Simulation summary

| crystal | case | theory | remark | result |
|---|---|---|---|---|
| clean bixbyite In2O3(111) surface | O atom (bonded to H and C, and to In of the surface; donating an H bond to O) of intact adsorbed EtOH, coverage = 0.56/nm2 | r2SCAN on r2SCAN+rVV10 geometries | - | ground-state Bader charge of O -1.25 e; atoms-in-molecules (AIM) charge on O with the core vacancy present and its charge counted -0.79 e; gain in QTAIM electron population of the adsorbate due to the core hole (exaggerates the charge transfer) 0.21 |
| clean GaAs(110) surface with an adsorbed Bi_3 cluster | lowest-energy isomer identified, without surface reaction | rev-vdW-DF2 | the same calculation in r2SCAN+rVV10 missed its lab check | Eb/n relative to isolated adatoms (positive = attractive) 0.44 eV; dissociation energy for loss of one atom as an isolated adatom 0.74 eV; average energy per atom needed to remove all atoms of the cluster from the surface to vacuum as free atoms 2.49 eV |
| aqueous equilibrium [Ce(H2O)9]⁴⁺ + NO3⁻ ⇌ [Ce(NO3)(H2O)8]³⁺ + H2O | ligand, in any protonation state: nitrate | ωB97M-V/SMD//B3LYP-D4 with no outer waters | this method missed its lab check; the method's mean absolute error on like measurements is 9.3 log units | log10 K_assoc at T = 25 °C 2.6; standard Gibbs free energy of reaction at 25 °C -14.6 kJ/mol |
| C-type Sc2O3 | vanadium substitutional on Sc, 24d site, 6-fold O coordination, mean distance 2.12 Å | HSE06 | this method missed its lab check | highest stable defect charge state 2 e; minimum stable charge q_min -1 e |
| Ti on Si's site with added H near the interface of nitrided SiO2 on the polar faces of 4H-SiC | depth 3.1 Å into 4H-SiC measured from interface 1, the (0001) Si face of 4H-SiC facing nitrided SiO2 | HSE06 | one site in one model; its depth differs with its charge; not checked against measurements | H trapping energy relative to the H interstitial 4.9 Å into 4H-SiC (positive = bound), EF = EV of 4H-SiC 1.67 eV; H binding energy, interstitial reference 4.9 Å into the 4H-SiC (positive = bound), EF at the 4H-SiC midgap 1.89 eV; ΔEb (positive if bound) with respect to H_i 4.9 Å deep in the 4H-SiC, EF = E_CBM(4H-SiC) 2.01 eV |
| the reaction H2O* + O* → 2 OH* on Si/Ti-terminated Ti5Si3(0001) | - | RPBE//rev-vdW-DF2 | not checked against measurements; the program warned about an electronic state; an adsorbed atom has sunk below the surface | ΔEr (each adsorbed species calculated separately) -0.42 eV |
| wurtzite-structured ZnO(10-10) with no adsorbates | reaction Sn(NMe2)4 → Sn(NMe2)3* + NMe2* (dissociative adsorption), A = 1.34 nm² per surface cell | r2SCAN+rVV10 | charge probably enters the slab's conduction band, so it's sensitive to the k-mesh and method | ΔE_ZPE of the product state, referenced to the separated reactants -0.04 eV |
| reaction Ti(N(CH3)2)2Cl2* → Ti(N(CH3)2)Cl2* + N(CH3)2* on Al-terminated Al3Ti(110) precovered with 5.0 C2H5 per nm² | in-plane cell area 1.4 nm² | harmonic transition-state theory on optB88-vdW//rev-vdW-DF2 | the same calculation in rev-vdW-DF2 missed its lab check on clean surfaces' barriers; the barrier may be too high, as the path starts above the reactants' lowest state; the saddle has no imaginary mode on a rigid slab; the program warned about an electronic state; the layer rearranges into a higher form than its reference, and a lower one may exist; may be too fast, as any rise to the separated fragments isn't counted | log10 of the forward rate constant in s⁻¹ at 200 °C -15.7; log10 of the forward rate constant in s⁻¹ at 300 °C -11.2; log10 of the forward rate constant in s⁻¹ at 400 °C -8.0; log10(sr) at 300 °C, with sr the reactive sticking coefficient without blocking by the layer -23.1 |